formula, system, functional, remark, result
"Br-terminated Si(100)-(2×1), one Br per dimer atom", "etch step (*Si)2SiBr2 + HBr(g) → (*Si)SiBr3 + *SiH (HBr breaking the Si-Si back bond; once the site has reacted with 1 HBr), in-plane supercell area: 1.18 nm2", r²SCAN+rVV10, this method missed its lab check on barriers; a lower path may exist; includes the strain of a crowded layer, activation barrier (from the adsorbed state) 1.87 eV; transition-state energy (relative to the separated reactants) 1.63 eV; reverse barrier 1.87 eV; overall barrier (largest rise from any state to a later one) 1.87 eV
α-cristobalite SiO₂(101) with 4.9 single Si-OH groups per nm², "reaction O-H* + SiMe3Cl → O-SiMe3* + HCl (first ligand exchange), 1.63 nm² simulation cell", HSE06-D3(BJ)//r²SCAN+rVV10, r2SCAN+rVV10 missed its lab check on barriers, "activation barrier (from the adsorbed state) 1.09 eV; transition-state energy (relative to the separated reactants) 0.43 eV; reverse barrier (from the adsorbed products) 1.03 eV; overall barrier (largest rise from any state to a later one, desorption included) 1.09 eV"